Computed values

| Formula | Symmetry | System | Functional | Remark | Result | experiment |
|---|---|---|---|---|---|---|
| BiSbSe2Te | R3m, No. 160 | Ti_Sb, Ti doping level: 25% | rev-vdW-DF2 | doubtful: the moment doesn't fit the electron count, so bands are partly filled on this k-mesh | calculated maximum gap around the Fermi energy 0.561 eV; calculated highest occupied to lowest unoccupied eigenvalue gap 0.000 eV | undoped BiSbSe2Te (phase not stated): band gap 0.3 eV (single crystal, approximate, bulk gap of topological insulator) |
| Mg3Sc4Cu | P4/mmm, No. 123 | (110) facet, slab thickness = 4.6 Å | r2SCAN meta-GGA | - | N(E) within ~0.2 eV of E_F 0.903 states/eV per atom | - |
| Ba2Nb2O7 | C2/m | (110) surface, 18.6 Å film | DFT (PBEsol) | - | γ_surf 0.4 J m⁻² | - |
| beta-HgS | F-43m, No. 216 | Re_Hg, sublattice concentration 1/16 | DFT-LDA | doubtful: it includes the strain energy of another functional's geometry | energy of substitution 2.3 eV | - |
| HgZnSeTe | P3m1 | neutral Te interstitial, 32-atom cell, from the pure elements | AM05 | doubtful: it includes the strain energy of another functional's geometry | E_f 2.8 eV | - |
| Ba2MgAg3Sn4 | P-4m2 | neutral Mg-on-Ag antisite (5-fold site), 30-atom cell, from the pure elements | PET-MAD-S 1.6 (machine-learned potential) | - | E_f -0.3 eV | - |
| ZrTiTe3 | P21/m, No. 11 | (010) facet, slab thickness = 7.6 Å | r2SCAN meta-GGA | doubtful: the gap is so narrow that the bands may be crossed or inverted | calculated band gap 0.1 eV | - |
| AuAl | Pnma, No. 62 | Ag_Au, Ag doping level: 25% | r2SCAN meta-GGA | doubtful: the cells may differ in a second way, such as a distortion that only some of them made, so their differences needn't come from the stated change | cell length a 6.452 angstrom; cell parameter along the b axis 3.261 angstrom; c-axis length 6.487 angstrom; average distance from the dopant site to its 10 nearest neighbors 2.831 angstrom; ΔV_atom/V_atom -1.219 % | - |